Calculated properties

r2SCAN-L run on GaBNP (P3m1) finished: density of states within about 0.2 eV of the Fermi energy = 0.102 states/eV per atom
MS2 run on tetragonal C2 Cr1 Mo1 Ta1 V1 (P4mm), under uniaxial strain of +2% in the [110] direction, other dimensions fixed finished: density of states within about 0.2 eV of the Fermi energy = 0.516 states/eV per atom
optB88-vdW run on tetragonal Ag1 Au1 In1 (P4/nmm) finished: density of states within about 0.2 eV of the Fermi energy = 0.338 states/eV per atom
HSE06 run on tetragonal Co1 Nb1 Si2 (P4/nmm) finished: density of states within about 0.2 eV of the Fermi energy = 0.289 states/eV per atom, Voigt–Reuss–Hill shear modulus = 141.4 GPa, Young's modulus (Voigt–Reuss–Hill average) = 342.1 GPa, C11 = 360.5 GPa, C12 = 146.6 GPa, C13 = 114.5 GPa
HSE12s+SOC run on trigonal Ga1 Ge1 Sb1 (P-3m1) finished: density of states within about 0.2 eV of the Fermi energy = 0.027 states/eV per atom
PBEsol run on hexagonal ditungsten nitride (W2N) (P63/mmc), biaxial ε∥ = +3%, (10-10) plane finished: density of states within about 0.2 eV of the Fermi energy = 0.577 states/eV per atom, strain energy per atom = 38.19 meV per atom, average of the two in-plane principal stresses (tension taken as positive) = 16.33 GPa
r²SCAN run on cubic Cu2 Ge1 (Fm-3m) finished: density of states within about 0.2 eV of the Fermi energy = 0.368 states/eV per atom, mean carrier speed at the Fermi energy = 10.75 10⁵ m/s
HSE06 run on tetragonal Al1 Cu1 Pt1 Ru1 (P42/mmc) finished: density of states within about 0.2 eV of the Fermi energy = 0.225 states/eV per atom, spin polarization near EF = -46.51 %, maximum local spin moment = 1.133 Bohr magnetons